DD-r²SCAN gives Se at the O position in monoclinic Ga2O3 (O site with Ga coordination number 4 and average bond distance 2.01 Å, supercell moment 0 μB for charge +6, 1 μB for charge +5) (remark: it has rearranged away from the named sites; one charge is never the lowest (negative U); an unsure charge correction) a generalised configuration coordinate offset ΔQ between the +6 and +5 charge states of 3.85 amu^½ Å and a largest atomic displacement between the +6 and +5 charge states of 0.32 Å.